Computed values

HSE06 run on Mn2GeI6 (P-31m), sheet, 2 layers (remark: not the ground state) finished: E_vac − E_VBM = 6.28 eV
PBEsol run on Nowotny–Juza ZnLiAs, (110) surface plane, 4.2 Å film finished: E_vac − E_VBM = 4.10 eV
LDA run on SnGe2Se2Te (Cmc2_1), (110) surface plane, 17.1 Å film finished: E_vac − E_VBM = 4.74 eV
r2SCAN+D3(BJ)+SOC run on LaH2I (P-3m1), two-dimensional crystal, 1 layer finished: E_vac − E_VBM = 6.30 eV
r2SCAN+D3(BJ) run on Zr4S7Se (Cm), two-dimensional crystal, 3 layers finished: E_vac − E_VBM = 6.60 eV
LDA run on Ca3N2 (R-3c), (10-10) surface, 3.5 Å film finished: E_vac − E_VBM = 1.62 eV
sX-LDA run on Bi3Sb3S4Te5 (P1), two-dimensional crystal, 1 layer (remark: doubtful) finished: E_vac − E_VBM = 5.67 eV
HSE06 run on Al3LaO6 (C2/c), (001) surface plane, 10.9 Å film finished: E_vac − E_VBM = 6.89 eV
HSE06@PBE run on Al2GaInP2Sb2 (Cm), (010) surface plane, 6.2 Å film finished: E_vac − E_VBM = 5.25 eV
r2SCAN run on Sn2SrAs2 (R-3m), (11-20) surface plane, 4.2 Å film finished: E_vac − E_VBM = 3.79 eV
r2SCAN run on Ti3Te4 (C2/m), (110) surface plane, 7.1 Å film finished: E_vac − E_VBM = 4.62 eV
PBEsol run on CaSr2BaSb2O (I4mm), (100) surface plane, 4.9 Å film finished: E_vac − E_VBM = 2.58 eV
rVV10 run on Sb2SeTe2 (P2_1/m), two-dimensional crystal, 1 layer finished: E_vac − E_VBM = 5.38 eV
TPSS run on Cd3Mg2Te5 (Imm2), (100) surface plane, 9.2 Å film finished: E_vac − E_VBM = 5.57 eV
PBEsol run on PtCs2F6 (P-3m1), (10-10) surface plane, 10.7 Å film finished: E_vac − E_VBM = 5.33 eV
HSEsol run on LiCdBO3 (P-1), (110) surface, 8.8 Å film finished: E_vac − E_VBM = 6.32 eV
PBEsol+D3 run on AuCsTeSe2 (C2/c), (001) surface plane, 10.9 Å film finished: E_vac − E_VBM = 4.79 eV
BEEF-vdW run on HgZn3Te4 (Cm), (010) surface, 10.9 Å film finished: E_vac − E_VBM = 5.34 eV
HISS run on BaCaPb (P4/nmm), (101) surface, 17.8 Å film finished: E_vac − E_VBM = 3.90 eV
r2SCAN run on ZrO2 (C2/m), (010) surface plane, 7.4 Å film finished: E_vac − E_VBM = 6.47 eV
HSE06 run on Mo2WSe6, neutral Se-on-Mo antisite (site 1 of 2) in a sheet, 27-atom cell finished: E_vac − E_VBM = 5.06 eV
rVV10 run on InSn2SbTe5 (Cmc2_1), two-dimensional crystal, 1 layer finished: E_vac − E_VBM = 4.71 eV
BEEF-vdW run on CoAuF6, Ni-on-Co substitution in a sheet, 1 in 4 finished: E_vac − E_VBM = 8.43 eV
MS1 run on GeSSe (Pmm2), two-dimensional crystal, 3 layers (remark: doubtful: the smearing may have much effect on the result) finished: E_vac − E_VBM = 4.07 eV
PBEsol run on CuBSe2 (Pna2_1), (010) surface plane, 7.3 Å film finished: E_vac − E_VBM = 5.02 eV
LAK run on Hg2SeTe (Pmn2_1), (100) surface plane, 9.0 Å film finished: E_vac − E_VBM = 5.25 eV
rev-vdW-DF2 run on LaHCl2 (R3m), sheet, 3 layers (remark: doubtful) finished: E_vac − E_VBM = 7.69 eV
PBEsol run on Ag4BaAs2 (P4_2/mnm), (001) surface plane, 4.3 Å film finished: E_vac − E_VBM = 2.90 eV
r2SCAN run on Cd3SSe2 (Cc), (010) surface plane, 6.4 Å film finished: E_vac − E_VBM = 5.89 eV
mBEEF run on CdHg4SeTe4 (Imm2), (100) surface, 9.1 Å film finished: E_vac − E_VBM = 5.38 eV
AM05 run on Hf3Ba2O8 (C2/m), (110) surface plane, 17.1 Å film finished: E_vac − E_VBM = 4.58 eV
HSE06 run on ZnAcPO (P4/nmm), (100) surface plane, 14.3 Å film finished: E_vac − E_VBM = 4.07 eV